First-principles data

diantimony tritelluride, ultrathin sheet by PBEsol => ionization potential 4.94 eV
SnPb2CGe2 [I-4m2] by PBEsol => E_f 0.71 eV per atom
SnPtSe4, sheet, +1.2% biaxial strain in its plane by rev-vdW-DF2 => ionization potential 5.70 eV
ZrTiSi2 [Pmn21], +1% biaxial strain in the (001) plane by PET-OMat-S (machine-learned potential) => strain energy Es 2.924 meV per atom, average of the two in-plane principal stresses (tension taken as positive) 2.820 GPa
indium gallium aluminum nitride InGaAlN3 [P63mc, #186] by PBEsol (remark: without LO-TO splitting) => maximum zone-center phonon frequency (no LO-TO splitting) 773 cm⁻¹
beryllium magnesium oxide BeMg3O4 [P3m1, #156] by PBEsol => harmonic average of the effective mass of holes over crystal directions 3.231 mₑ
AgNiSbCl [R3m, #160] by SevenNet-0 (machine-learned potential) (remark: doubtful: it relaxed to a cell whose proportions differ from the given one's by over 8%; without LO-TO splitting) => maximum zone-center phonon frequency (no LO-TO splitting) 232 cm⁻¹
RuTiSn intermetallic [P63/mmc, #194] by RPBE => density of states N(E) averaged over approximately EF ± 0.2 eV 0.679 states/eV per atom